{"formula": "LaRhGe3", "sg": "I4mm", "case": "biaxially strained by +3% in the (110) plane", "xc": "r²SCAN", "V/N [A^3/atom]": 21}
{"formula": "Ga2BP3", "sg": "P3m1", "case": "1.5 GPa", "xc": "MACE-MPA-0 (machine-learned potential)", "V/N [A^3/atom]": 17}
{"formula": "ReWMo2O12", "sg": "I4mm", "case": "+1.2% [001] uniaxial strain", "xc": "PBEsol", "remark": "doubtful", "density of states N(E) averaged over approximately EF ± 0.4 eV [states/eV per atom]": 0.141, "strain energy Es [meV atom⁻¹]": 0.977}
{"formula": "Ti3TlC", "sg": "Pm-3m", "xc": "PBE", "E_form [eV atom⁻¹]": -0.5}
{"formula": "W3GeSi5", "sg": "Cm", "case": "+3% uniaxial strain along [010]", "xc": "PBE", "remark": "doubtful", "density of states N(E) averaged over approximately EF ± 0.2 eV [states/eV per atom]": 0.102}
{"formula": "rutile HfO2", "case": "biaxially strained by +3% in the (001) plane", "xc": "PBE", "strain energy Es [meV atom⁻¹]": 23.83, "average of the two in-plane principal stresses (tension taken as positive) [GPa]": 9.597}
{"formula": "AlB3N4", "sg": "P-43m", "xc": "PBE", "V/N [A^3/atom]": 7}
{"formula": "Sc2AlIn3N6", "sg": "P1", "case": "7.5 GPa", "xc": "GLLB-SC", "calculated band gap [eV]": 3.2}